Calculated properties

GaSnNO4 [Pc] by r²SCAN+rVV10 => formation energy per atom -1.61 eV per atom
Sr2LaGaS5 [Pnma] by r2SCAN meta-GGA => mean atomic volume 25.0 A^3/atom
MgBeTe2 [I-42d] by r²SCAN+rVV10, harmonic => lowest zone-centre optical mode frequency calculated with r2SCAN (negative if imaginary) 68 cm⁻¹, r2SCAN frequency of the highest-lying Γ phonon before the LO-TO correction 456 cm⁻¹, minimum r2SCAN phonon frequency at cell-doubling zone-boundary points (negative if imaginary) 51 cm⁻¹, most negative vibrational frequency with the r2SCAN meta-GGA (0 if all frequencies are real) 0 cm⁻¹, max. phonon freq. (r2SCAN) 464 cm⁻¹, r²SCAN mean phonon frequency 214 cm⁻¹
SrInRuO5 [Fmmm] by r2SCAN meta-GGA => net magnetic moment μ 0.00 Bohr magnetons per atom
Pd2AuGaO5 [Pm] by r2SCAN meta-GGA => volumetric mass density 8.04 g/cm3, energy above the lowest-energy combination of other phases 59 meV/atom, energy of cohesion 4.02 eV per atom, total density of states (TDOS) at E_F 0.09 per eV per atom
Pd7Pt6Cu19 [R-3m] by r2SCAN meta-GGA => net magnetic moment μ 0.00 Bohr magnetons per atom
Mn2GaSi [P312] by r2SCAN meta-GGA => net magnetic moment μ 1.17 Bohr magnetons per atom
Tb2Ti2O7 [C2/m] by B3LYP (remark: 4f levels left out) => calculated band gap 5.87 eV
Y2ZnGeO6 [I41/a] by r2SCAN meta-GGA => mean atomic volume 12.3 A^3/atom
Mn2TiWO6 [P1] by r²SCAN+U => G 56 GPa, E 150 GPa
MnTiO2 [I41/amd] by r²SCAN+U => net magnetic moment μ 0.75 Bohr magnetons per atom
A15 V3Al by r²SCAN+rVV10 => volumetric mass density 5.44 g/cm3, energy of cohesion 4.80 eV per atom, total density of states (TDOS) at E_F 1.178 per eV per atom
ZnFeIn2Ga2O7N [Cm] by r²SCAN+U => G 66 GPa, E 175 GPa
Ba3Cd2Sc2As2O5(103) surface [I4/mmm] by r2SCAN meta-GGA => surface energy σ 0.80 J m-2
Fe2Pd6B [Fm-3m], (211) surface by r2SCAN meta-GGA => surface energy σ 1.72 J m-2
MgAl2Se4 [I-4] by r2SCAN meta-GGA => bulk elastic modulus 38 GPa